First-principles data

RPBE run on H at the bcc Mo Σ9 (221)[11̄0] symmetric tilt GB, 1 solute atom per 0.89 nm² (remark: the same calculation in r2SCAN missed its lab check) finished: E_seg at the most stable segregation site, relative to an interstitial site in bulk Mo (negative if bound) = -0.84 eV